DFT results

Measurements on unstrained GaAs (ZnS type, F-43m) find a band gap of 1.35 eV (298 K). When zinc-blende GaAs (F-43m) (+3.6% uniaxial strain along [111]) is calculated with MS2, the theoretical energy gap is 0.52 eV.
When tetragonal Ni<sub>2</sub>HfSi<sub>2</sub> (I4/mmm, no. 139) (at 10 gigapascals) is calculated with WC, the theoretical energy gap is 0.00 eV.
We ran r2SCAN meta-GGA on tetragonal NiFeHf<sub>4</sub> (P4/mmm, no. 123) (lattice parameters set to Ti<sub>4</sub>FeNi values) and found that its theoretical energy gap is 0.00 eV.
When ScAgIn (Pm) is calculated with HSE06 hybrid DFT, the theoretical energy gap is 0.00 eV.
When orthorhombic KSiO<sub>2</sub>H (Cmcm, no. 63) (lattice parameters set to KCO<sub>2</sub>H values) is calculated with MN12-L, the theoretical energy gap is 2.33 eV.
We ran HSE06 hybrid DFT on cubic RhVGe (F-43m, no. 216) (lattice parameters set to VCoGe values) and found that its theoretical energy gap is 1.19 eV.
We ran HISS on IrNiGeSi (Pmc21) and found that its theoretical energy gap is 0.00 eV.
We ran LAK on NbWCuAl3 (R3m) and found that its theoretical energy gap is 0.00 eV.
When unstrained ZnO (phase not stated) is measured, the band gap is 3.2 eV (near room temperature). When rock salt zinc monoxide (Fm-3m, no. 225) (-1.5% axial strain along [111] at fixed cross-section) is calculated with r2SCAN+D4, the theoretical energy gap is 1.68 eV.
We ran DFT (PBEsol) on rhombohedral FeNaO<sub>3</sub> (R-3c, no. 167) (lattice parameters set to NaRuO<sub>3</sub> values) and found that its theoretical energy gap is 0.00 eV.
We ran HSE06 hybrid DFT on Y2S (P4/nmm) and found that its theoretical energy gap is 0.00 eV.
When Ni8Sn (I4/mmm) (-3% biaxial strain in the (001) plane) is calculated with DFT (PBEsol), the theoretical energy gap is 0.00 eV.
We ran v2-sregTM on orthorhombic B<sub>4</sub>P<sub>3</sub>N (Imm2, no. 44) (under biaxial strain of +3% in the (010) plane) and found that its theoretical energy gap is 0.52 eV.
We ran rev-vdW-DF2 on hexagonal BaAsSi (P-6m2, no. 187) and found that its theoretical energy gap is 0.00 eV.
We ran RS-DDH+SOC on KBiTe2 (R3m) and found that its theoretical energy gap is 0.83 eV.
In the lab, unstrained Cu2ZnSnSe4 (tetragonal, I-4) shows a band gap of 1.0 eV. When kesterite copper zinc tin selenide (I-4, no. 82) (under biaxial strain of -1% in the (001) plane) is calculated with HSE06 hybrid DFT, the theoretical energy gap is 0.78 eV.